crystal  space group  case  theory  result
Mg6RhIn2  P31m  neutral In vacancy, 54-atom cell  r2SCAN meta-GGA  electronic DOS in a window of about ±0.4 eV centered on the Fermi energy 0.358 states/eV per atom
AuSn2Sb  R-3m  -  r2SCAN meta-GGA  electronic DOS in a window of about ±0.4 eV centered on the Fermi energy 0.421 states/eV per atom
FeRh2Pt  P4/mmm  neutral rhodium-on-platinum antisite (RhPt), 32-atom cell  HISS  electronic DOS in a window of about ±0.4 eV centered on the Fermi energy 0.429 states/eV per atom; spin polarization ratio near the Fermi energy 10.29 %; net spin magnetisation per cell 35.88 μB; maximum atom-resolved spin moment 3.766 μB
TiIn3Al4N8  P3m1  -  mBEEF  electronic DOS in a window of about ±0.4 eV centered on the Fermi energy 0.141 states/eV per atom